formula; space group; functional; shear modulus [GPa]; E [GPa]; ν; ρ [g/cc]; hydrostatic bulk modulus [GPa]; universal elastic anisotropy (AU)
rhombohedral Ca4Ag2Sn; #166; r2SCAN meta-GGA; 19.2; 47.9; 0.25; 4.06; 31.7; 0.23